formula & system & theory & remark & result \\
\hline
a-HfO2 (6.7 OH/nm²) & reaction O-H* + Hf(MeCp)2Me2 → O-Hf(MeCp)2Me* + CH4 (Hf(MeCp)2Me2 = dimethylbis(methylcyclopentadienyl)hafnium) at a full inhibitor layer of acetylacetone (enol) (bound by Hacac + OH* → C5H7O2* + H2O; 3.3 per nm²), 1.19 nm² cell & ωB97M-V//r2SCAN+rVV10 & not checked against measurements; from a constrained structure, not a true saddle; one patch of a glass that a learned potential made & TS energy relative to separated reactants 2.90 eV; E_a from the adsorbed state 3.73 eV; ΔE_TS, inhibited minus uninhibited surface, each at its best site 3.34 eV \\
bare (100) face of TiN & reaction [C5H4N]* + Mo(cht)(CO)3 → [C5H4N]Mo(cht)(CO)2* + CO (Mo(cht)(CO)3 = tricarbonyl(cycloheptatriene)molybdenum) at a full inhibitor layer of pyridine (bound by pyridine → C5H4N* + ½ H2; 4.5 per nm²), 1.78 nm² cell & optB88-vdW//r2SCAN+rVV10 & not checked against measurements; from a constrained structure, not a true saddle; its electronic state is in doubt & E_a from the adsorbed state 5.79 eV \\
clean W(110) & reaction SiH3(NSi2H6) → SiH3* + NSi2H6* at a full inhibitor layer of aniline (bound by aniline → C6H6N* + ½ H2; 2.7 per nm²), 1.48 nm² cell & optB88-vdW//r2SCAN+rVV10 & not checked against measurements; an unconfirmed saddle; other bonds change too; the true top may be higher & TS energy relative to separated reactants -0.41 eV; ΔE_TS, inhibited minus uninhibited surface, each at its best site 4.44 eV \\
bare Cu(110) & reaction Ru(tmm)(CO)3 → Ru(CO)3* + tmm* (Ru(tmm)(CO)3 = tricarbonyl(trimethylenemethane)ruthenium), 1.08 nm² cell & RPBE//r2SCAN+rVV10 & not checked against measurements & energy of the adsorbed products relative to the separated reactants, with surface annealing -0.22 eV \\
clean Mo(110) & reaction [O]* + MoF6 → F* + [O]MoF5* at a full inhibitor layer of acetic acid (bound by AcOH → C2H3O* + O* + ½ H2; 3.9 per nm²), 1.54 nm² cell, gas at 10 Pa & transition-state theory on r2SCAN+rVV10 & not checked against measurements; other bonds change too; the adsorbed precursor is ionized, so this holds only at about one per cell; the product can fall back, so it assumes a further step that takes 1 s; what leaves is a radical; with estimated vibrations & log10 of the site-normalized net reaction rate in s⁻¹ at 250 °C, with competing channels neglected 4.2; log10 of the site-normalized net reaction rate in s⁻¹ at 400 °C, with competing channels neglected 3.6; log10 of the site-normalized net reaction rate in s⁻¹ at 550 °C, with competing channels neglected 0.8 \\
a-SiO2 (4.1 OH/nm²) & Si(NCO)4 adsorbed on a full inhibitor layer of (dimethylamino)trimethylsilane (bound by SiMe3(NMe2) + H* → SiC3H9* + C2H7N; 2.8 per nm²), less one molecule per cell,, 1.45 nm² cell, gas at 10 Pa & transition-state theory on r2SCAN+rVV10 & not checked against measurements; one patch of a glass that a learned potential made; the slab has a lower form; with estimated vibrations & log10 of the equilibrium fractional coverage of the molecular (non-dissociated) precursor state at 250 °C, ignoring its reactions -5.8 \\
clean Ru(0001) & reaction [C4H10O3Si]H* + HfCp(NMe2)3 → [C4H10O3Si]Hf(C5H5)(NMe2)2* + HNMe2 (HfCp(NMe2)3 = (cyclopentadienyl)tris(dimethylamido)hafnium) at a full inhibitor layer of butyltrihydroxysilane (bound by Si(nBu)(OH)3 → SiC4H11O3* + ½ H2; 5.1 per nm²), less one molecule per cell,, 1.57 nm² cell & optB88-vdW//r2SCAN+rVV10 & not checked against measurements; an unconfirmed saddle; the reference layer relaxed to a lower form & TS energy relative to separated reactants 0.38 eV; E_a from the adsorbed state 1.32 eV \\